transition-state theory on ωB97M-V//PBE0-D3(BJ) run on the gas-phase reaction TaCl4(NHMe) → TaHCl4 + HN=CH2 (remark: not checked against measurements; the saddle lies below the separated products) finished: log10[k∞(200 °C)/s⁻¹] = -7.6, log10[k∞(300 °C)/s⁻¹] = -4.1, log10[k∞(400 °C)/s⁻¹] = -1.5